## otherwise H-saturated Si(001)(2×1) containing rebonded SB steps, reaction SiH3CH3(g) → SiH2CH3* + H* (dissociative adsorption) at two neighbouring rebonded atoms at a step's foot (bare Si and bare Si), lateral cell area of 4.73 nm²
transition-state theory on RPBE//r2SCAN+rVV10 results
remark: r2SCAN+rVV10 missed its lab check on barriers; the saddle may be that of another motion
log10 r (r in s⁻¹ per free site), from the gas phase at 1 Torr and 400 °C: 0.7
log10 r (r in s⁻¹ per free site), from the gas phase at 1 Torr and 600 °C: 1.1
log10 r (r in s⁻¹ per free site), from the gas phase at 1 Torr and 800 °C: 1.4
log10 r (r in s⁻¹ per free site), from the gas phase at 1 Torr and 1000 °C: 1.6

## α-cristobalite SiO2(101) with 4.9 single silanols per nm², reaction O-H* + AlMe3 → O-AlMe2* + CH4 (first ligand exchange), 1.63 nm² cell
transition-state theory on HSE06-D3(BJ)//r2SCAN+rVV10 results
remark: r2SCAN+rVV10 missed its lab check on barriers
log10 r (r in s⁻¹ per free site), from the gas phase at 1 Torr and 400 °C: 4.2
log10 k (s⁻¹) for barrier crossing from the adsorbed state, 100 °C: 7.5
log10 k (s⁻¹) for barrier crossing from the adsorbed state, 200 °C: 8.7
log10 k (s⁻¹) for barrier crossing from the adsorbed state, 300 °C: 9.4
log10 k (s⁻¹) for barrier crossing from the adsorbed state, 400 °C: 10.0